Computed values

r²SCAN+U shifted to the HSE06 gap predicts that K3ZnNi2F9 (P-3m1) has an onset of direct absorption at 1 per μm of 6.42 eV, a theoretical onset above band gap of 0.08 eV, an onset of direct absorption at 10 per μm of 6.65 eV, a direct absorption at 589 nm of 0.00 per μm and an efficiency of an ideal solar cell 0.5 μm thick by direct absorption of 0.0 %.
r²SCAN shifted to the HSE06 gap gives K₂BaThO₄ (No. 10) an onset of direct absorption at 1 per μm of 4.85 eV, a theoretical onset above band gap of 0.40 eV, an onset of direct absorption at 10 per μm of 5.49 eV, a direct absorption at 589 nm of 0.00 per μm and an efficiency of an ideal solar cell 0.5 μm thick by direct absorption of 0.0 %.
r²SCAN+rVV10 shifted to the HSE06 gap predicts that K₂CeYSe₄ (No. 10) has an onset of direct absorption at 1 per μm of 2.95 eV, a theoretical onset above band gap of 0.14 eV, an onset of direct absorption at 10 per μm of 4.96 eV, a direct absorption at 589 nm of 0.00 per μm and an efficiency of an ideal solar cell 0.5 μm thick by direct absorption of 3.4 %.
r²SCAN+U shifted to the HSE06 gap predicts that Cs2UI2Cl4 (I4/mmm) has an onset of direct absorption at 1 per μm of 3.13 eV, a theoretical onset above band gap of 0.06 eV, an onset of direct absorption at 10 per μm of 5.10 eV, a direct absorption at 589 nm of 0.00 per μm and an efficiency of an ideal solar cell 0.5 μm thick by direct absorption of 1.3 %.
r²SCAN+rVV10 shifted to the HSE06 gap predicts that Cu(H₃PO₄)₂(H₂PO₄)₂ (No. 2) has an onset of direct absorption at 1 per μm of 4.92 eV, a theoretical onset above band gap of 0.22 eV, an onset of direct absorption at 10 per μm of 5.89 eV, a direct absorption at 589 nm of 0.00 per μm and an efficiency of an ideal solar cell 0.5 μm thick by direct absorption of 0.0 %.
r²SCAN+rVV10 shifted to the HSE06 gap gives C₁₄H₁₂Co₃N₂O₁₂ (No. 2) an onset of direct absorption at 1 per μm of 3.59 eV, a theoretical onset above band gap of 0.09 eV, an onset of direct absorption at 10 per μm of 4.34 eV, a direct absorption at 589 nm of 0.00 per μm and an efficiency of an ideal solar cell 0.5 μm thick by direct absorption of 0.9 %.
r²SCAN+rVV10 shifted to the HSE06 gap gives Ba₂OS (No. 166) an onset of direct absorption at 1 per μm of 3.19 eV, a theoretical onset above band gap of 0.15 eV, an onset of direct absorption at 10 per μm of 3.65 eV, a direct absorption at 589 nm of 0.00 per μm and an efficiency of an ideal solar cell 0.5 μm thick by direct absorption of 2.7 %.
r²SCAN+U shifted to the HSE06 gap predicts that MnUF6·3H2O (C2/c) has an onset of direct absorption at 1 per μm of 3.62 eV, a theoretical onset above band gap of 0.08 eV, an onset of direct absorption at 10 per μm of 7.34 eV, a direct absorption at 589 nm of 0.00 per μm and an efficiency of an ideal solar cell 0.5 μm thick by direct absorption of 0.5 %.
r²SCAN shifted to the HSE06 gap predicts that BaCd₂(AsO₄)₂ (No. 148) has an onset of direct absorption at 1 per μm of 4.58 eV, a theoretical onset above band gap of 0.79 eV, an onset of direct absorption at 10 per μm of 5.19 eV, a direct absorption at 589 nm of 0.00 per μm and an efficiency of an ideal solar cell 0.5 μm thick by direct absorption of 0.1 %.
r²SCAN shifted to the HSE06 gap predicts that Cs₃TiF₈ (No. 63) has an onset of direct absorption at 1 per μm of 4.73 eV, a theoretical onset above band gap of 0.32 eV, an onset of direct absorption at 10 per μm of 5.06 eV, a direct absorption at 589 nm of 0.00 per μm and an efficiency of an ideal solar cell 0.5 μm thick by direct absorption of 0.0 %.
r²SCAN shifted to the HSE06 gap gives tetragonal MgF₂ an onset of direct absorption at 1 per μm of 9.79 eV, a theoretical onset above band gap of 0.32 eV, an onset of direct absorption at 10 per μm of 10.29 eV, a direct absorption at 589 nm of 0.00 per μm and an efficiency of an ideal solar cell 0.5 μm thick by direct absorption of 0.0 %.
r²SCAN shifted to the HSE06 gap gives KPtIO6 (P312) an onset of direct absorption at 1 per μm of 3.96 eV, a theoretical onset above band gap of 0.04 eV, an onset of direct absorption at 10 per μm of 4.34 eV, a direct absorption at 589 nm of 0.00 per μm and an efficiency of an ideal solar cell 0.5 μm thick by direct absorption of 0.0 %.